bare TiN (100) substrate, I atom (in I3Si; bonded to Si) of reacted SiI4 (split into I3Si (on Ti) and I (on Ti)), coverage 0.86 per nm² / PBEsol ΔSCF on r2SCAN+rVV10 geometries (remark: not checked against measurements; other products may be lower; a charge-transfer final state, so the main line may lie higher) / I 3d5/2 BE shift (after adding the work function of the surface without adsorbates, reference: I attached to Si in SiI4 vapor) -3.52 eV
adsorbate-free CoSi2(111) cut to expose an intact Si-Co-Si sandwich layer, I atom (bonded to Hf, and to Co and Si of the surface; one of 2 alike) of intact adsorbed HfI4, coverage 0.91 per nm² / RPBE ΔSCF on r2SCAN+rVV10 geometries (remark: not checked against measurements; at best metastable, as a reacted form is lower) / I 3d5/2 BE shift (after adding the work function of the surface without adsorbates, reference: I attached to Hf in HfI4 vapor) -1.33 eV
(101)-oriented α-cristobalite SiO2 with a single-silanol surface concentration of 4.9 × 10¹⁴ cm⁻², I atom (bonded to Ta; one of 5 alike) of intact adsorbed TaI5, coverage 0.61 per nm² / r2SCAN ΔSCF on r2SCAN+rVV10 geometries (remark: not checked against measurements) / core-level I 3d5/2 binding-energy shift relative to I bonded to Ta in gaseous TaI5, a mean over 5 such atoms -0.71 eV / initial-state I 3d5/2 core-level shift vs. I bonded to Ta in gas-phase TaI5, averaged over 5 such atoms -0.06 eV / final-state component of the I 3d5/2 core-level shift (CLS) vs. I bonded to Ta in gas-phase TaI5, mean of 5 such atoms -0.65 eV
bare AlN (10-10) substrate, I atom (bonded to Si) of intact adsorbed SiH2I2, coverage 1.08 per nm² / r2SCAN ΔSCF on r2SCAN+rVV10 geometries (remark: not checked against measurements; at best metastable, as a reacted form is lower) / I 3d5/2 core-electron binding energy shift (ΔCEBE) relative to I bound to Si in an isolated SiH2I2 molecule -1.45 eV / initial-state component of the I 3d5/2 binding energy shift with respect to I bound to Si in gaseous SiH2I2 -0.04 eV / screening contribution to the I 3d5/2 binding energy shift with respect to I bound to Si in gaseous SiH2I2 -1.41 eV
hydroxylated monoclinic HfO2(-111), with 2.3 terminal OH and 2.3 bridging OH per nm², I atom (bonded to H, and to Hf of the surface) of intact adsorbed HI, coverage 0.76 per nm² / r2SCAN ΔSCF on r2SCAN+rVV10 geometries (remark: not checked against measurements; at best metastable, as a reacted form is lower) / I 3d5/2 core-electron binding energy shift (ΔCEBE) relative to I bound to H in an isolated HI molecule -1.22 eV / initial-state component of the I 3d5/2 binding energy shift with respect to I bound to H in gaseous HI 0.35 eV / screening contribution to the I 3d5/2 binding energy shift with respect to I bound to H in gaseous HI -1.57 eV
clean (-111)-oriented monoclinic ZrO2 surface, I atom (bonded to Hf, and to Zr of the surface; I-Hf 2.93 Å, I-surface Zr 3.20 Å) of intact adsorbed HfI4, coverage 0.75 per nm² / HSE06 ΔSCF on r2SCAN+rVV10 geometries (remark: not checked against measurements) / I 3d5/2 core-electron binding energy shift (ΔCEBE) relative to I bound to Hf in an isolated HfI4 molecule -2.29 eV
distorted, bare (100) slab of cubic TaN, I atom (bonded to 2 Ta of the surface) of reacted HI (split into I (on Ta) and H (on Ta)), coverage 0.65 per nm² / RPBE ΔSCF on r2SCAN+rVV10 geometries (remark: not checked against measurements; the thin slab distorts; the surface is metastable, as it has a lower form; the slab is probably too thin, so it may be 0.4 eV off; other products may be lower) / I 3d5/2 BE shift (after adding the work function of the surface without adsorbates, reference: I attached to H in HI vapor) -4.50 eV
O-precovered Ru(0001) (0.25 ML, hcp sites, 2×2), I atom (bonded to Si) of intact adsorbed SiI4, coverage 0.99 per nm² / PBEsol ΔSCF on r2SCAN+rVV10 geometries (remark: not checked against measurements; at best metastable, as a reacted form is lower; a charge-transfer final state, so the main line may lie higher) / I 3d5/2 BE shift (after adding the work function of the surface without adsorbates, reference: I attached to Si in SiI4 vapor) -1.94 eV